According to DFT-r2SCAN, Ti₂Ni₃ [Cmcm] has a volume of 12.6 Å³ per atom.